Computed values

| formula | symmetry | case | theory | remark | result |
|---|---|---|---|---|---|
| IrAl | Pm-3m | free-standing 5.08 nm thick (110) film, 24 atomic layers, 300 K, current along [1-10] | PBEsol + non-self-consistent spin-orbit coupling on rescaled r2SCAN geometries | not checked against measurements | ballistic conductance per unit width 16.6 G₀/nm; ballistic conductance per unit area 0.253 ×10¹⁵ S/m²; (G_bal/A)/(G_bal/A)_bulk 0.825; conductivity relative to bulk at the same constant relaxation time 0.655 |
| bare Au(111) | - | Cl atom (in Cl3Ti; bonded to Ti; one of 3 alike) of the adsorbed product of the step TiCl4 → TiCl3* + Cl*, coverage 0.86 per nm² | PBEsol ΔSCF on r2SCAN+rVV10 geometries | its lab check passed, but had no case like this; the real surface's full reconstruction is left out; the product may have lower forms | Cl 2p3/2 binding energy (referenced to the Fermi level, calibrated to one measured line) 198.23 eV |
| In-Ga-Zn oxide (amorphous, 4:1:1 metal atomic ratio) | - | In atom (bonded to 5 O; 3.99 Å from the defect) at an O vacancy (charge 0; the missing O was bonded to 4 In; nearest metals In at 2.0 Å, In at 2.1 Å, In at 2.5 Å, In at 2.7 Å and Ga at 3.4 Å) | r2SCAN meta-GGA | such values missed their lab check, which had only other elements; a learned potential made the glass | ¹¹⁵In nuclear quadrupole coupling constant (C_Q) 312 MHz; EFG asymmetry parameter η 0.24 |
| amorphous In-Zn mixed oxide with a molar In-to-Zn ratio of 1:2 | - | In atom (bonded to 5 O at 2.11 to 2.25 Å), quenched, defect-free, sample ID 3 | r2SCAN meta-GGA | such values missed their lab check, which had only other elements; a learned potential made the glass | ¹¹⁵In nuclear quadrupole coupling constant (C_Q) -161 MHz; EFG asymmetry parameter η 0.51 |
| gaseous Nb(NMe2) | - | name: (dimethylamido)niobium | binary-encounter-Bethe (BEB) theory on G0W0 levels//ωB97X-D3(BJ) | not checked against measurements | electron-impact total ionization cross section (TICS) at 8 eV 1.12 Å²; electron-impact total ionization cross section (TICS) at 10 eV 2.74 Å²; electron-impact total ionization cross section (TICS) at 12 eV 4.24 Å²; electron-impact total ionization cross section (TICS) at 15 eV 6.33 Å²; electron-impact total ionization cross section (TICS) at 20 eV 9.69 Å²; electron-impact total ionization cross section (TICS) at 30 eV 13.8 Å² |
| S substituting for Al at the coincidence interface of Al-terminated θ-CuAl2(001) with N-terminated WC-type TaN(0001) | - | one solute atom per 1.08 nm², matched at 3:15 surface cells, rotated by 15°, TaN strained by 0.1% and -3.7% | r2SCAN meta-GGA | this method missed its lab check; an idealized interface, with no sites tried inside the TaN; the fracture surfaces are metastable; may depend strongly on the coverage; the conductor would break within itself first | Rice-Wang change in work of separation per solute atom, solute on the CuAl₂ fracture surface (negative if embrittling) -1.52 eV; change in ideal work of separation per unit area on solute segregation, solute remaining on the CuAl₂ surface -0.23 J m-2 |
| surface reaction NH₃_ads → NH₂_ads + H_ads on Mo(321) with 7.2 × 10¹⁴ cm⁻² of preadsorbed Cl | - | simulation cell of 1.11 nm² in the surface plane | rev-vdW-DF2 | this method missed its lab check on clean surfaces' barriers; any barrier to entering the layer is left out | ETS relative to the gas-phase reactant -0.17 eV |
| WSe₂ | P6₃/mmc | 2H polytype, pure shear stress on the (0001) plane in the [21̄1̄0] direction | optB88-vdW | the same calculation in r2SCAN+rVV10 missed its lab check | theoretical shear strength at the first true-stress peak 0.52 GPa |
| 2H-MoS₂ | - | N–C defect pair (N_S–C_S), 2H polytype, at the measured lattice, charge -1, C3v symmetry, atom: the defect's N, with 1 C and 3 Mo as neighbours | r2SCAN meta-GGA | - | on-site force constant along the stiffest axis (all other atoms fixed) 19.8 eV/Å²; middle eigenvalue of the on-site force-constant matrix with all other atoms held fixed 19.7 eV/Å²; smallest eigenvalue of the on-site force-constant matrix with all other atoms held fixed 15.5 eV/Å² |
| diffusion of the interstitial N in bulk C11b WSi2 | - | - | RPBE | not checked against measurements | E_mig 0.81 eV |
| low-density a-InGaZnO₄ model with ρ = 5.53 g·cm⁻³ | - | O atom (of a hydroxyl; neighbours In at 2.18 Å (which has 6 O), In at 2.25 Å (6 O); H at 0.967 Å; 0.97 Å from the defect) at interstitial H (charge +1; as a hydroxyl; nearest metals In at 2.7 Å, In at 2.8 Å, In at 3.0 Å, Ga at 3.2 Å and Ga at 3.3 Å), spectral broadening 1 eV, measured ZnO peak used as the energy calibration standard | LAK with a full core hole on r2SCAN geometries | not checked against measurements; a learned potential made the glass; includes a lasting rearrangement of the glass | oxygen K-edge photoabsorption cross section at peak 1 of 3 1.51 Mb; O K-edge absorption cross section at the 2nd of 3 peaks 0.72 Mb; O K-edge XANES peak cross-section (peak 3 of 3) 0.71 Mb |
| the aqueous cleavage of the Mo-O bond of MoO2(OH)-OMoO2OH (a cluster model of MoO3) by H3PO4 | - | 4 further explicit waters, etchant at 1 mol/L, a path on which the metal first binds the new group | ωB97M-V/SMD//B3LYP-D4 | this method missed its lab check; the metal has fewer neighbors than in many solids, so may react far more easily than its film; the metal may hold too few waters; ωB97M-V's barriers on metals are below measured ones; forms with a further bridge, which can be much lower, were left out | effective activation Gibbs energy at 25 °C (maximum rise above the lowest preceding minimum, reactants included) 45.0 kJ/mol; log₁₀(k_TST/s⁻¹) per bond (25 °C, [etchant] = 1 M) 4.9 |